Computed values

According to rev-vdW-DF2, CH₂CCC on Ru(0001) has a shortest bond from adsorbate C to surface Ru of 2.00 Å, a longest C-C bond length within the adsorbate of 1.44 Å and a longest C-H bond length within the adsorbate of 1.10 Å.